Computed values

With r2SCAN+U, we obtain for monoclinic Ti7Cl16 [P21/c, no. 14] a minimum titanium–chlorine bond distance d_min of 2.41 angstrom.
With r²SCAN, we obtain for Sr2Au3 [Cmcm] a distance between nearest gold atoms of 2.72 angstrom and a minimum strontium–gold bond distance d_min of 3.17 angstrom.
Calculations on CuC3N3H4Br [P-1] with r2SCAN+rVV10 yield a minimum carbon–hydrogen bond distance d_min of 1.08 angstrom, a minimum carbon–nitrogen bond distance d_min of 1.31 angstrom, a minimum copper–nitrogen bond distance d_min of 1.96 angstrom and a minimum copper–bromine bond distance d_min of 2.47 angstrom.
Calculations on monoclinic Ga2Mg2Ca [C2/m, no. 12] with r²SCAN yield a distance between nearest gallium atoms of 2.53 angstrom, a minimum magnesium–gallium bond distance d_min of 2.72 angstrom and a minimum calcium–gallium bond distance d_min of 3.20 angstrom.